Computed values

an isolated pair of neutral Pd and Bi atoms, lowest electronic state found, relative to the separate atoms | scalar-relativistic r2SCAN (remark: not checked against measurements) | interaction energy (0.4 Å apart) 8449.3 eV | interaction energy (0.45 Å apart) 5911.3 eV | interaction energy (0.5 Å apart) 4276.3 eV | interaction energy (0.6 Å apart) 2402.0 eV | interaction energy (0.7 Å apart) 1394.5 eV | interaction energy (0.8 Å apart) 829.1 eV
low-density a-InGaZnO4 (ρ = 5.53 g/cm³), O atom (neighbours Ga at 1.82 Å (which has 4 O), Zn at 1.99 Å (4 O), In at 2.09 Å (5 O)), defect-free, quenched sample 3, 1 eV broadening, energy scale calibrated to ZnO's measured peak | LAK with a full core hole on r2SCAN geometries (remark: such values missed their lab check; a learned potential made the glass) | onset of the O K-edge absorption (where the cross-section reaches 0.25 Mb) 532.24 eV | centroid of the O K-edge absorption (over 528 to 548 eV) 538.44 eV | peak energy of the O K-edge absorption (1st of 2 peaks) 534.8 eV | peak energy of the O K-edge absorption (2nd of 2 peaks) 544.3 eV
hexagonal lanthanum oxide [P-3m1], V_La-F_O, in its lowest form at each charge | HSE06 hybrid DFT (remark: an unsure charge correction; not checked against measurements) | pressure coefficient of the transition level's height above the valence band (-2/-3) 12 meV/GPa | pressure coefficient of the transition level's depth below the conduction band (-2/-3) -7 meV/GPa
bare W(110) facet, reaction MoCl5 → MoCl4* + Cl* (dissociative adsorption), 1.13 nm² cell | r2SCAN+rVV10 (remark: not checked against measurements) | adsorption energy before reaction (negative if bound) -6.79 eV | reaction energy (from the separated reactants to the product) -7.04 eV | reaction energy (from the separated reactants to the product, at the best site found) -7.80 eV
wz-AlN:Mg,Hf with 8.33% Mg and 8.33% Hf as percentages of all cation sites, (0001) film at +3% biaxial strain, one quasi-random Al40Mg4Hf4N48 cell | r2SCAN meta-GGA (remark: the same calculation in r2SCAN+rVV10 missed its lab check) | electromechanical coupling kt² 23.8 %
gas-phase dissociative electron attachment e⁻ + Ga(SMe)3 → Ga(SMe)2 + SMe⁻ | r2SCAN-D4//ωB97X-D3(BJ) (remark: not checked against measurements) | thermochemical threshold energy at 0 K 1.53 eV
β-Si3N4(0001) with 6.0 NH2 and 6.0 NH per nm², band of the bend of NH bonded to Hf and Si (one mode per cell) at the reacting site after the step N-H* + Hf(MeCp)2Me(OMe) → N-Hf(MeCp)2(OMe)* + CH4, 1.5 nm² cell | DFT (PBEsol) (remark: not checked against measurements; the product may have lower forms; rough, from few k-points) | infrared intensity (per cell, summed over both in-plane directions) 82 km/mol
peroxide center from intrinsic hole trapping in amorphous In2O3 (q = +2), on atoms within a few Å of an O site at the top of the valence band, originally bonded to In at 2.14 Å, In at 2.21 Å, In at 2.31 Å, In at 2.31 Å | r2SCAN meta-GGA (remark: a learned potential made the glass; not checked against measurements, and a related check on crystals missed; a single hole may be bound too weakly; one site in one model; the holes would rather be in the valence band) | effective correlation energy U 0.12 eV
perovskite phase of SrTiO3, (111) film at +1% biaxial strain, space group Cc, pseudocubic axes a ≤ b ≤ c | DFT-LDA (remark: not checked against measurements) | lattice constant a 3.868 Å | lattice constant b 3.870 Å | lattice constant c 3.870 Å | volume per formula unit 57.92 Å³ | mean bond angle at the anions that join octahedra 170.1 degrees | largest deviation of a cell angle from 90° 0.7 degrees
electron-attachment-induced cleavage of vapor-phase FSO3H into neutral HOSFO and the atomic oxygen anion, parent molecule: fluorosulfonic acid | CCSD(T)//ωB97X-D3(BJ) (remark: not checked against measurements) | thermochemical threshold energy at 0 K 2.93 eV
Ru substituting for Ni at the Σ5 (310)[001] symmetric tilt grain boundary in CsCl-type NiAl, substituting on the most open Ni site, one solute atom per 0.78 nm² | r2SCAN meta-GGA (remark: not checked against measurements) | segregation energy from a substitutional site in bulk NiAl (negative if bound) -0.40 eV
elementary step Mo(N(CH3)2)_ad → Mo_ad + N(CH3)2_ad on silicon-terminated Mo3Si(110) | rev-vdW-DF2 (remark: this method missed its lab check) | activation barrier from the adsorbed reactant 0.77 eV
palladium [Fm-3m], CTB on (111), under 2% compressive biaxial strain in the plane | LDA on r2SCAN geometries (remark: not checked against measurements) | fault energy 71.4 mJ/m²
transfer of the (CH3)3CN ligand from adsorbed Mo((CH3)3CN) to the Mo(110) surface, giving Mo* and (CH3)3CN* | harmonic transition-state theory on RPBE//rev-vdW-DF2 (remark: a bond is so stretched that an adsorbate may be little more than its pieces; a ligand is bound by another atom than usual; the saddle has no imaginary mode on a rigid slab; the barrier may be far too high, as the path may not begin at the reactant's lowest pose) | log10 of the forward rate constant in s⁻¹ (200 °C) 6.3 | log10 of the forward rate constant in s⁻¹ (300 °C) 7.5 | log10 of the forward rate constant in s⁻¹ (400 °C) 8.2
Rh2YGe2 [I4/mmm], r2SCAN structure | r2SCAN+SOC + Boltzmann transport with a constant mean free path (remark: not checked against measurements) | transverse orbital magnetoresistance Δρ/ρ (averaged over three axes, with field times mean free path at 100 T nm) 0.74 % | transverse orbital magnetoresistance Δρ/ρ (averaged over three axes, with field times mean free path at 1000 T nm) 22 % | longitudinal orbital magnetoresistance Δρ/ρ (averaged over three axes, with field times mean free path at 100 T nm) 0.28 % | longitudinal orbital magnetoresistance Δρ/ρ (averaged over three axes, with field times mean free path at 1000 T nm) 11 %
adsorbed CH3C(CH3)NH2 on Rh(111) | r2SCAN+rVV10//rev-vdW-DF2 (remark: the same calculation in rev-vdW-DF2 missed its lab check; the slab's lower magnetic state isn't used) | formation energy (against CH4(g), NH3(g) and H2(g)) 1.12 eV
gas-phase DEA pathway of Mo(CO)4(PH3) with Mo(CO)3(PH3)⁻ as the ionic fragment and CO as the neutral fragment | r2SCAN-D4//ωB97X-D3(BJ) (remark: not checked against measurements) | thermochemical threshold energy at 0 K 0.43 eV
substitutional Bi at the Σ5(310)[001] symmetric tilt grain boundary in fcc Cu, one Bi atom per 0.20 nm² of boundary, pulled along its normal at 0 K with the lateral lattice held, 40-site bicrystal 3.6 Å across at its narrowest with boundaries 12 Å apart, strain counted from the clean bicrystal's length, tension positive | RPBE | normal stress (at 18% strain) 9.6 GPa | normal stress (at 19.5% strain) 10.0 GPa | normal stress (at 20.25% strain) 10.1 GPa
α-quartz silica [P3_221], Zr_Si-C_O, charge +2, atom: O with 1 C at 1.27 Å and 1 Si at 1.73 Å, 1.3 Å from the defect | PBEsol ΔSCF on r2SCAN geometries (remark: such values missed their lab check; less sure, as charge may have moved towards the hole) | core-level O 1s binding-energy shift (relative to the perfect crystal) 3.39 eV
wurtzite GaN with Gd on 33.3% of the cation sites, (0001) film at -2% biaxial strain, one quasi-random Ga32Gd16N48 cell | DFT-LDA (remark: not checked against measurements) | longitudinal sound speed along c at open circuit 6.01 km/s
the aqueous reaction Si(OH)2(OSiH3)(CH2CH2CH3) + HF → SiF(OH)2(CH2CH2CH3) + SiH3(OH), undissociated molecules at 1 mol/L in pure water, no explicit solvent | ωB97M-V/SMD//B3LYP-D4 (remark: checked against only a few measurements; the continuum hydrates HF too weakly) | Gibbs energy of reaction at 25 °C -32.7 kJ/mol | electronic energy of reaction -26.5 kJ/mol
P6_3mc ZnO, (0001) film at +2% biaxial strain | r2SCAN meta-GGA (remark: not checked against measurements) | electromechanical coupling kt² 13.2 %
isolated neutral Ag–Lu atom pair, lowest electronic state found, spin-unrestricted | scalar-relativistic LDA (remark: unlike r2SCAN's) | net number of unpaired spins (1.6 Å apart) 0.00
the reaction Ti(NH3)F* → Ti(NH3)* + F* on N/Ti-terminated TiN(100) | harmonic transition-state theory on optB88-vdW//rev-vdW-DF2 (remark: the same calculation in rev-vdW-DF2 missed its lab check on barriers) | log10 of the forward rate constant in s⁻¹ (200 °C) 1.1 | log10 of the forward rate constant in s⁻¹ (300 °C) 3.3 | log10 of the forward rate constant in s⁻¹ (400 °C) 4.9